DFT results

aqueous cleavage of the Si-O bond of SiF2-O in the ring SiF2O(SiH2O)4 (a cluster model of SiO2) by acid hydrolysis with H3O⁺, associative pathway, 3 additional explicit waters, etchant concentration 1 mol/L
functional: ωB97M-V/SMD//B3LYP-D4
remark: this method missed its lab check; probably too high, as the hydronium must stay beside the bond
gas-phase electronic contribution to the activation free energy at 25 °C: 19.6 kJ mol⁻¹
continuum solvation correction ΔΔG_solv to the free-energy barrier at 25 °C: -7.6 kJ mol⁻¹
ΔZPE‡ at 25 °C: 3.1 kJ mol⁻¹
ΔH<sub>therm</sub> contribution to ΔG‡(25 °C): -5.0 kJ mol⁻¹
entropy term (-TΔS) of the free energy barrier at 25 °C: 67.8 kJ mol⁻¹

gas-phase dissociation SiMe2(SMe) → SiMe2 + SMe
functional: PBE0-D3(BJ)//ωB97X-D3(BJ)
remark: not checked against measurements
BDE at 0 K: 2.87 eV

copper in Fm-3m, no. 225, Ru_Cu-N_i pair, periodic simulation cell of 108 sites
functional: PBEsol on rescaled r2SCAN geometries
remark: not checked against measurements; only an order of magnitude, with no vibrational entropy
log10 of the equilibrium association constant K = [XY]/([X][Y]) in dilute solution at 100 °C (pair and free-solute concentrations per host atom): 9.4
log10 of the equilibrium association constant K = [XY]/([X][Y]) in dilute solution at 400 °C (pair and free-solute concentrations per host atom): 5.6

gas-phase dissociation MoCp2Br2⁻ (in loosely held pieces) → MoCp2Br⁻ + Br
functional: ωB97M-V//ωB97X-D3(BJ)
remark: not checked against measurements
ΔE<sub>diss</sub>(0 K): 3.03 eV

Al<sub>2</sub>SiO<sub>5</sub> glass, reaction Si-O + NH3 → Si-NH2 + H-O of one molecule with one Si-O bond, one typical scissile bond of 1.57 Å, first coordination shell of the attacked Si: 4 O, of the leaving O: 1 Si and 1 Al subtending 162°
functional: PBE0-D3(BJ) on r2SCAN+rVV10 geometries
remark: the same calculation in r2SCAN+rVV10 missed its lab check on reaction energies; a learned potential made the glass; other bonds change too; the search is unsure in glasses with a metal; the attacked bond doesn't fully break
ΔE<sub>rxn</sub> (vs. free molecule + empty glass, negative = favourable): 0.81 eV

Ge(111) with a single hydrogen atom chemisorbed on each first-layer germanium atom, etch step (*Ge)2GeF2 + HF(g) + NH3(g) → (*Ge)GeF3 + *GeH + NH3(g) (HF breaking the Ge-Ge back bond, with NH3 as the proton's relay; once the site has reacted with 1 HF), A<sub>cell</sub> = 1.25 nm²
functional: RPBE//r2SCAN+rVV10
remark: r2SCAN+rVV10 missed its lab check on barriers
activation energy from the adsorbed state: 1.77 eV
energy of the transition state with respect to the infinitely separated reactants: 1.21 eV
ΔE‡_rev (adsorbed products → TS): 0.82 eV

Pd<sub>2</sub>In<sub>3</sub> in P-3m1, no. 164, at the r2SCAN equilibrium geometry
functional: r2SCAN + Boltzmann transport with a constant mean free path
remark: this method missed its lab check
normal Hall coefficient at 295 K (low field along a, negative for n-type conduction): 2.27 ×10⁻¹⁰ m³/C
ordinary weak-field Hall coefficient at 295 K with the field along the c axis (negative for electron-like carriers): 2.77 ×10⁻¹⁰ m³/C
low-field ordinary Hall constant at 295 K, averaged over field directions (positive if hole-like): 2.44 ×10⁻¹⁰ m³/C

Ta(CH<sub>3</sub>)Br<sub>4</sub>* + H* → TaBr<sub>4</sub>* + CH<sub>4</sub>* on Al-terminated Al<sub>3</sub>Ta(110)
functional: harmonic transition-state theory on optB88-vdW//rev-vdW-DF2
remark: the same calculation in rev-vdW-DF2 missed its lab check on barriers; a lower minimum lies just before the saddle
log10 of the forward rate constant in s⁻¹ at 200 °C, per site at unit coverages: 6.9
log10 of the forward rate constant in s⁻¹ at 300 °C, per site at unit coverages: 7.9
log10 of the forward rate constant in s⁻¹ at 400 °C, per site at unit coverages: 8.6

MeNH2 adsorbed on amorphous Al2O3 with 7.2 OH per nm², coverage 0.90 per nm², intact
functional: HSE06-D3//r2SCAN+rVV10
remark: not checked against measurements; one small patch, and a learned potential made the glass; the surface is metastable, as it has a lower form
adsorption energy E<sub>ads</sub> (negative = exothermic): -1.39 eV

clean anatase TiO<sub>2</sub>(101), etch step *Ti + *OH + HF(g) → *Ti-F + H2O(g) (HF turning OH into H2O; once the site has reacted with 1 HF), 1.16 nm² slab cell
functional: HSE06-D3(BJ)//r2SCAN+rVV10
remark: not checked against measurements; other bonds change too
minimum ΔE<sub>rxn</sub> over the sites sampled (separated reactants → separated products): -0.28 eV

polar orthorhombic (Pca21) HfO2 with Ca on 3.12% of the cation sites and compensating vacancies on 1.56% of the O sites, clamped to the polar phase's (111) plane at 0% biaxial strain, in its own lowest orientation, one quasi-random Hf31CaO63 cell
functional: r²SCAN
remark: not checked against measurements
ΔE vs. polar Pca21 film: 0.0 meV per formula unit

intermediate formed when B(CH<sub>3</sub>)<sub>3</sub> undergoes gas-phase ligand exchange with AlH<sub>3</sub> to yield BH(CH<sub>3</sub>)<sub>2</sub> and AlH<sub>2</sub>(CH<sub>3</sub>), in the singlet state, with the new bonds and those yet to be cleaved
functional: r2SCAN-D4//ωB97X-D3(BJ)
remark: not checked against measurements
ΔH(298 K) relative to separated reactants: -82.3 kJ mol⁻¹